Simulation summary

formula & space group & system & method & theoretical band gap [eV] \\
\hline
TlLi$_{2}$I$_{3}$ & P$\bar{4}$m2 & - & mBEEF & 3.53 \\
WTa$_{2}$TiN$_{4}$(11$\bar{2}$0) & P3m1 & slab thickness = 5.8 Å & HSE06 hybrid DFT & 0.00 \\